Formula  Symmetry  Case  Functional  Result
hexagonal GdGa2  P6/mmm, #191  uniaxially strained by +1% along [1-100]  PET-OMat-S (machine-learned potential)  strain energy per atom 0.913 meV per atom; uniaxial normal stress (compression negative) 1.376 GPa
Rb2LiCrI6  P-3m1  -2.25% biaxial strain in the (0001) plane  MACE-MPA-0 (machine-learned potential)  strain energy per atom 3.142 meV per atom; mean biaxial stress (tension positive) -0.597 GPa
orthorhombic NbAg2  Immm, #71  -  DFT-r2SCAN  Debye temperature (elastic) 231.6 K
monoclinic Zr4Pt2NiPd  Pm, #6  +0.8% equibiaxial strain in (001)  DFT-PBEsol  cell volume per atom 18.1 A^3/atom